Formula & Space group & Functional & Real permittivity ε′ at 633 nm & Dielectric loss factor ε″ at 633 nm wavelength \\
\hline
Sc$_5$Ir$_2$ intermetallic & C2/c & r2SCAN meta-GGA & 1.8 & 18 \\
Ba$_5$Al$_5$Pb intermetallic & P-6m2 & r2SCAN meta-GGA & 1.8 & 20 \\
Ba$_3$Mg$_4$Au$_4$ intermetallic & I-43m & r2SCAN meta-GGA & -8.5 & 11 \\
Mg$_3$Pt$_2$Hg intermetallic & P4/mmm & r2SCAN meta-GGA & -17 & 15 \\
Ca$_2$Pt$_4$Zn$_3$Al intermetallic & P-4m2 & r2SCAN meta-GGA & -12 & 19 \\
Y$_2$Sc$_2$CBi$_2$ & I4/mmm & r2SCAN meta-GGA & 6.3 & 8.6 \\
magnesium copper aluminum silicide Mg$_3$CuAl$_3$Si$_2$ & P-62m & r2SCAN meta-GGA & -3.6 & 43 \\
lanthanum scandium silicide La$_3$ScSi$_2$ & Immm & r2SCAN meta-GGA & 0.57 & 19 \\
PtAsO4 & I41md & r2SCAN meta-GGA & 4.7 & 7.1 \\
lutetium osmium silicide LuOs$_2$Si$_2$ & I4/mmm & r2SCAN meta-GGA & -0.61 & 7.2 \\
Ca$_3$Cu$_6$Ga$_2$ intermetallic & Im-3m & r2SCAN meta-GGA & -7.4 & 13 \\
BaLaIr intermetallic & P-3m1 & r²SCAN+rVV10 & 1.8 & 4.2 \\
gold aluminum bromide AuAlBr$_5$ & C2/c & r²SCAN+rVV10 & 2.6 & 0.92 \\
yttrium zirconium iridium telluride Y$_3$Zr$_3$IrTe$_2$ & P-62m & r2SCAN meta-GGA & -0.97 & 14 \\
CaYRh$_2$In$_4$ intermetallic & Amm2 & r2SCAN meta-GGA & -1.3 & 14 \\
Ba$_2$SrAu$_6$ intermetallic & P6/mmm & r2SCAN meta-GGA & -0.25 & 14 \\
PdPtZnIn intermetallic & F-43m & r2SCAN meta-GGA & -8.0 & 5.1 \\
calcium manganese phosphide CaMn$_6$P$_4$ & P-6m2 & r2SCAN meta-GGA & 4.5 & 17 \\
SrCaAu$_2$Al$_2$ intermetallic & P-3m1 & r2SCAN meta-GGA & -14 & 12 \\
CaAg$_6$Ga$_6$ intermetallic & Immm & r2SCAN meta-GGA & -18 & 20 \\
La$_3$Pt$_4$Sn$_4$ intermetallic & Immm & r2SCAN meta-GGA & 0.80 & 19 \\
calcium gold antimonide Ca$_2$Au$_3$Sb & Fmmm & r2SCAN meta-GGA & -0.45 & 16 \\
Ag4Te3 & Fd-3m & r²SCAN+rVV10 & -0.24 & 0.69 \\
Ba$_2$Pd$_6$SbTe & C2/m & r2SCAN meta-GGA & 2.1 & 16 \\
strontium copper tin arsenide Sr$_2$Cu$_4$SnAs$_3$ & P-4m2 & r2SCAN meta-GGA & 3.8 & 5.8 \\
ErRhSn intermetallic & P-62m & r2SCAN meta-GGA & 9.4 & 14 \\
Sr$_2$MgAg$_3$Sn$_4$ intermetallic & P-4m2 & r2SCAN meta-GGA & 2.0 & 9.8 \\
BaMgAg$_2$ intermetallic & R3m & r2SCAN meta-GGA & -9.7 & 7.7 \\
Ti3Ru4Al & R-3m & r2SCAN meta-GGA & 26 & 34 \\
Ag$_7$Au$_3$Zn intermetallic & P3m1 & r2SCAN meta-GGA & -18 & 5.8 \\
PdSbF$_6$ & Fm-3m & r2SCAN meta-GGA & 0.78 & 0.49 \\
Y4Bi2SbSe & P2/m & r²SCAN+rVV10 & 9.6 & 9.8 \\